Calculated properties

Au7Cu3 (space group C2), +1.5% biaxial strain in the (100) plane | PBE | out-of-plane strain normal to (100) -2.236 %
alpha-BiB3O6 (space group C2), +1.5% isotropic strain within the (100) plane | PBE | out-of-plane strain normal to (100) -0.876 %
Nb1 O8 Ti3 (space group P2/m), -3% isotropic strain within the (100) plane | PBE | out-of-plane strain normal to (100) 3.522 %
D022-TiGa3, -0.8% isotropic strain within the (100) plane | PBEsol (remark: doubtful) | out-of-plane strain normal to (100) 0.581 %
CHfSiO6 (space group P1), +3% biaxial strain in the (100) plane | PBEsol | out-of-plane strain normal to (100) -2.044 %
CuCrTiS4 (space group Imma), +1% biaxial strain in the (100) plane | r2SCAN (remark: doubtful: two programs disagree under PBEsol) | out-of-plane strain normal to (100) -0.782 %
Ge2 O8 Si1 Sn1 (space group C2), -3% isotropic strain within the (100) plane | PBEsol (remark: doubtful) | out-of-plane strain normal to (100) 1.634 %
HfIr3Rh3As4 (space group Amm2), +1% biaxial strain in the (100) plane | PBE | out-of-plane strain normal to (100) -1.296 %
Al1 Ga1 Ti2 (space group Cmmm), -1.5% isotropic strain within the (100) plane | PBEsol | out-of-plane strain normal to (100) 1.208 %